gallium(III) arsenide (GaAs), Ti_i, charge +2, spin 1, about C3v symmetry, nucleus: As with 4 Ga at 2.48 to 2.52 Å and 1 Ti at 2.87 Å, 2.87 Å from the atom with the most spin, mean of 3 alike
functional: DD-PBE0 on HSE06 geometries
remark: the isotropic part lacks core polarization
isotropic part of the ⁷⁵As hyperfine interaction: 2.50 MHz
axial hyperfine interaction parameter b for ⁷⁵As (where A∥ = a + 2b): 11.6 MHz

α-cristobalite SiO2(101) with 4.9 single silanols per nm², band of the Si-O stretch of O bonded to In and Si (one mode per cell) at the reacting site after the step O-SiMe3* + InMe3 → O-InMe2* + SiMe4 (earlier: SiMe3(NMe2) binds at O-H and loses NMe2 as HNMe2), 1.6 nm² cell
functional: DFT-PBEsol
remark: not checked against measurements; another conformer than in r2SCAN+rVV10; the product may have lower forms; rough, from few k-points
IR intensity per cell summed over both in-plane directions: 130 km/mol

an extra Y atom in amorphous WSi2, relaxed from the largest voids, mean over sites
functional: PBEsol on r²SCAN geometries
remark: the same calculation in r2SCAN missed its lab check; a learned potential made the glass; other atoms move most in some hops; single hops understate the barrier to diffusion
lowest single-hop migration barrier: 1.70 eV
dissolution energy at the saddle point of the lowest-barrier hop, relative to bulk Y: 0.36 eV

Hf0.5Zr0.5O2 with the monoclinic P21/c structure, Sc acceptors on 12.5% of the cation sublattice, O-site vacancies (3.12%) providing charge compensation, coherent with the (001) plane of the polar phase at -2% biaxial strain, in its own most stable orientation, one SQS supercell (Hf14Zr14Sc4O62)
functional: DFT (r2SCAN)
remark: not checked against measurements; the polar phase is strongly distorted
total energy relative to the ferroelectric orthorhombic (Pca2_1) film: -28.9 meV per formula unit

bare β-Ga2O3(010), C atom (bonded to 3 H and N; one of 8 alike) of intact adsorbed Hf(NMe2)4, coverage 0.73 per nm²
functional: HSE06 ΔSCF on r²SCAN+rVV10 geometries
remark: not checked against measurements; the surface is metastable, as it has a lower form; partly dissociated, with a bond stretched by over 18%; a bond of the surface opens
C 1s core-level shift (CLS) vs. C bonded to 3 H and N in gas-phase TDMAH, averaged over 8 such atoms: 0.50 eV

amorphous In-Ga-Zn oxide (In:Ga:Zn = 3:1:1), In atom (bonded to 6 O; 3.85 Å from the defect) at an O vacancy (charge 0; the missing O was bonded to 2 In and 2 Zn; nearest metals Zn at 1.4 Å, Zn at 1.5 Å, In at 2.4 Å, In at 2.6 Å and Zn at 3.6 Å)
functional: LAK on r²SCAN geometries
remark: such values missed their lab check, which had only other elements; a learned potential made the glass
C_Q (e²qQ/h) of ¹¹⁵In: 147 MHz

β-Si3N4(0001) surface with 6.0 NH2 and 6.0 NH groups per nm², etch step (*N)2(*NH)Si(NH2) + HCl(g) + H2O(g) → (*N)2(*NH)SiCl + H2O(g) + NH3(g) (HCl replacing NH2, with H2O as the proton's relay), A = 1.50 nm² per surface cell
functional: RPBE//r²SCAN+rVV10
remark: not checked against measurements
energy change of reaction, separated reactants to products after desorption: -0.49 eV
final-state energy before desorption, relative to the separated reactants: -0.71 eV
energy change on desorption of both gaseous products: 0.22 eV

the aqueous cleavage of the In-O bond of InF2(H2O)-OIn(OH)2(H2O) (a cluster model of In2O3) by H2O2 (keeping its O-O bond), 3 further explicit waters, etchant at 1 mol/L, a path on which the metal first binds the new group
functional: LC-ωPBE-D3(BJ)/SMD//B3LYP-D4
remark: this method missed its lab check; a structure keeps a stray imaginary mode; the metal has fewer neighbors than in many solids, so may react far more easily than its film; the metal may hold too few waters; ωB97M-V's barriers on metals are below measured ones; forms with a further bridge, which can be much lower, were left out
ΔG‡ at 25 °C (maximum rise in G from the reactants or any prior minimum): 44.9 kJ/mol
log10(k_Eyring/s⁻¹) per bond at 25 °C with 1 mol/L etchant: 4.9